According to EAM (force field), MgPd3Ni2 [#164] has a lowest optical phonon frequency at Γ (imaginary shown as negative) of 42.38 cm-1. At the PBEsol level, TaTi3Mo4 [#47] shows a lowest optical phonon frequency at Γ (imaginary shown as negative) of 76.96 cm-1, an e-ph coupling constant of 1.399 and an average distance an electron travels between collisions at 300 K of 2.087 nm. According to Tersoff (force field), zinc oxide [#156] (+2.4% biaxial strain parallel to (0001), zero out-of-plane strain) has a lowest optical phonon frequency at Γ (imaginary shown as negative) of 86.02 cm-1. According to PBEsol, CuInGeS4 [#82] has a lowest optical phonon frequency at Γ (imaginary shown as negative) of 83.85 cm-1. According to PBEsol, CdHg2MgTe4 [I-4] has a lowest optical phonon frequency at Γ (imaginary shown as negative) of 24.57 cm-1. According to HSE06, Cr2Co [#227] has a lowest optical phonon frequency at Γ (imaginary shown as negative) of -286.1 cm-1. At the HSE06 level, Tl2SCl6 [Immm] shows a lowest optical phonon frequency at Γ (imaginary shown as negative) of 24.12 cm-1. At the r2SCAN+rVV10 level, SnO [Pmn21] (+3.6% shear strain between [100] and [001]) shows a lowest optical phonon frequency at Γ (imaginary shown as negative) of 102.8 cm-1. At the r²SCAN level, ScHf4Ti [#38] (under biaxial strain of +1.2% in the (100) plane) shows a lowest optical phonon frequency at Γ (imaginary shown as negative) of 94.09 cm-1. At the SevenNet-l3i5 (machine-learned potential) level, Ba2Sc2P2C [#139] (remark: doubtful: it relaxed to a cell whose proportions differ from the given one's by over 8%) shows a lowest optical phonon frequency at Γ (imaginary shown as negative) of 80.67 cm-1. According to r²SCAN, MgTi2Cr [#123] (constrained to the MgTi2Mo lattice) has a lowest optical phonon frequency at Γ (imaginary shown as negative) of 110.3 cm-1. At the PBEsol level, Na2Li2SrP2 [#166] shows a lowest optical phonon frequency at Γ (imaginary shown as negative) of 105.1 cm-1. According to HSE06, Be4CdTe5 [#119] (+1.6% [001] uniaxial strain, lateral dimensions fixed) has a lowest optical phonon frequency at Γ (imaginary shown as negative) of 43.01 cm-1. According to HSE06+D3(BJ), HgGaBr4 [#2] (external pressure of 4.5 GPa) has a lowest optical phonon frequency at Γ (imaginary shown as negative) of 24.02 cm-1. At the PBEsol level, CaPdAuGa [#160] shows a lowest optical phonon frequency at Γ (imaginary shown as negative) of 71.99 cm-1, a phonon-limited basal-plane resistivity at 300 K of 11.65 μΩ-cm, a phonon-limited electrical resistivity ρ_c at 300 K of 44.39 μΩ-cm, an e-ph coupling constant of 0.535 and an average distance an electron travels between collisions at 300 K of 7.108 nm. According to MACE-MPA-0 (machine-learned potential), LaRh2B2C [#139] has a lowest optical phonon frequency at Γ (imaginary shown as negative) of 91.66 cm-1.